Crystal; Space group; System; Functional; Remark; Energy relative to the P3m1 order [meV/atom]
ordered WS1.5Se0.5; #187; P-6m2 configuration, 20% heteroatomic pairs; PBE+D3(BJ); -; 0.906
GaInN2; Pmn21; Pm order with 50% unlike pairs; GFN1-xTB (tight binding); -; -13.52
ordered InSe0.75S0.25; #164; P-3m1 configuration, 0% heteroatomic pairs; PBE+D3(BJ); -; -0.346
ordered MoS1.5Se0.5; #164; -; GFN1-xTB (tight binding); doubtful: it relaxed to a cell whose proportions differ from the given one's by over 8%; 5.341
Al2 C2 Ti1 W3; #164; P-3m1 configuration, 0% heteroatomic pairs; DFT (PBE); doubtful: it includes the strain energy of another functional's geometry; 49.61
MoSSe; P-3m1; -; PET-OMAD-S+D3(BJ) (machine-learned potential); -; 5.118
ordered WS0.5Se1.5; #164; P-3m1 configuration, 20% heteroatomic pairs; PBE0; doubtful: it includes the strain energy of another functional's geometry; 0.733
ordered ZnSe0.5Te0.5; #26; Pm configuration, 67% heteroatomic pairs; r2SCAN meta-GGA; doubtful: it includes the strain energy of another functional's geometry; -12.97